Calculated properties

a free-standing (101) film of 6 cation layers cut from tetragonal (P42/nmc) HfO2, indexed on a 3.6 × 3.6 × 5.2 Å cell, bare, doped with 1 Be for Hf and 1 O vacancy per 45 Å² cell, dopants in the second cation layer
functional: r2SCAN+rVV10
remark: not checked against measurements; the doped film is only metastable
average effective coordination number (ECN) of beryllium atoms: 4.0
mean distance from Be to its bonded neighbours: 1.682 Å
average Bader charge of Be: 1.74 e
shortest Be–V_O distance: 3.72 Å
average change in bond vectors far from the dopants: 0.04 Å